## PtNi2 [No. 10], (001) surface, 12.5 Å thick
MEAM (force field) results
surface energy per unit area: 1.6 J/m^2

## CsSbF6 [No. 148], (11-20) surface, 11.3 Å thick
optB88-vdW results
surface energy per unit area: 0.2 J/m^2

## L10 NiFe [No. 123], (101) surface, 6.2 Å thick
PBE results
surface energy per unit area: 2.1 J/m^2

## GaSe [No. 194], (10-10) surface, 13.1 Å thick
LDA results
remark: doubtful: it includes the strain energy of another functional's geometry
surface energy per unit area: 0.5 J/m^2

## NaBiS2 [No. 166], (11-20) surface, 6.1 Å thick
CHGNet 0.3.0 (machine-learned potential) results
surface energy per unit area: 0.2 J/m^2

## lacunar spinel V4GaS8 [No. 216], (001) surface, 14.4 Å thick
PBEsol results
surface energy per unit area: 0.4 J/m^2

## CoNiSi2 [No. 31], (010) surface, 15.4 Å thick
PBEsol results
remark: doubtful: it includes the strain energy of another functional's geometry
surface energy per unit area: 2.9 J/m^2

## MgSnSSe [No. 160], (11-20) surface, 7.8 Å thick
vdW-DF2 results
remark: doubtful: it includes the strain energy of another functional's geometry
surface energy per unit area: 0.2 J/m^2

## Ga3PAsSb [No. 44], (100) surface, 6.0 Å thick
PBE results
surface energy per unit area: 0.6 J/m^2

## L12 FePd3, (111) surface, 4.5 Å thick
EAM (force field) results
surface energy per unit area: 1.6 J/m^2

## ThRu2Ge2 [I4/mmm], (100) surface, 4.2 Å film
PBEsol results
surface energy per unit area: 1.8 J/m^2

## In4GaP4As [No. 8], (010) surface, 4.1 Å thick
SCAN results
remark: doubtful: it includes the strain energy of another functional's geometry
surface energy per unit area: 0.6 J/m^2

## Mg3Zn2O5 [No. 12], (100) surface, 17.5 Å thick
SevenNet-l3i5 (machine-learned potential) results
surface energy per unit area: 2.2 J/m^2

## Pb4S3Se [No. 166], (11-20) surface, 4.2 Å thick
PBE results
remark: doubtful: it includes the strain energy of another functional's geometry
surface energy per unit area: 0.2 J/m^2

## zinc-blende InSb [F-43m], (110) surface, 9.1 Å film
LDA results
surface energy per unit area: 0.5 J/m^2

## delafossite CuRhO2, (10-10) surface, 3.5 Å thick
PBE results
remark: doubtful: it includes the strain energy of another functional's geometry
surface energy per unit area: 1.0 J/m^2

## orthorhombic NiGe [Pnma], (100) surface, 10.6 Å film
PBEsol results
surface energy per unit area: 2.0 J/m^2

## PtCu5 [No. 65], (010) surface, 21.5 Å thick
PBEsol results
surface energy per unit area: 1.9 J/m^2

## WMoSi4 [No. 65], (010) surface, 3.9 Å thick
LDA results
remark: doubtful: it includes the strain energy of another functional's geometry
surface energy per unit area: 2.7 J/m^2

## zinc-blende GaBi [F-43m], (110) surface, 11.2 Å film
vdW-DF-cx results
surface energy per unit area: 0.5 J/m^2

## WGeSi [No. 63], (001) surface, 11.5 Å thick
LDA results
surface energy per unit area: 2.3 J/m^2

## HfTaNb2N4 [No. 156], (11-20) surface, 4.5 Å thick
PBEsol results
remark: doubtful: it includes the strain energy of another functional's geometry
surface energy per unit area: 2.9 J/m^2

## InGa3As4 [No. 8], (010) surface, 4.1 Å thick
revTPSS results
remark: doubtful: it includes the strain energy of another functional's geometry
surface energy per unit area: 0.4 J/m^2

## B1 CaS, (001) surface, 11.3 Å thick
PBE results
remark: doubtful: it includes the strain energy of another functional's geometry
surface energy per unit area: 0.4 J/m^2

## Fe3Ni2 [No. 71], (001) surface, 20.0 Å thick
MEAM (force field) results
surface energy per unit area: 2.2 J/m^2

## Ni3Sn2Sb2 [C2/m], (001) surface, 15.4 Å film
PBEsol results
surface energy per unit area: 0.9 J/m^2

## rock-salt HfC [No. 225], (110) surface, 6.5 Å thick
PBEsol results
remark: doubtful: it includes the strain energy of another functional's geometry
surface energy per unit area: 3.9 J/m^2
observed: HfC (phase not stated): mean surface energy 2.13 J/m² (1723 K, multiphase equilibrium)

## In2CO [No. 160], (11-20) surface, 3.7 Å thick
PBE results
surface energy per unit area: 0.7 J/m^2

## CoB4 [Pnnm], (010) surface, 10.6 Å film
PBEsol results
surface energy per unit area: 3.6 J/m^2

## wurtzite ZnSe [P63mc], (10-10) surface, 13.8 Å film
PBE+D3(BJ) results
surface energy per unit area: 0.6 J/m^2
observed: ZnSe (F-43m): surface energy 0.6 J/m² ((110) face, fracture energy, fracture experiments)

## zinc-blende CdS, (110) surface, 10.4 Å thick
PET-OMat-S (machine-learned potential) results
surface energy per unit area: 0.4 J/m^2

## Ruddlesden-Popper Ba2ZrO4, (001) surface, 20.2 Å thick
vdW-DF-cx results
remark: doubtful: it includes the strain energy of another functional's geometry
surface energy per unit area: 0.8 J/m^2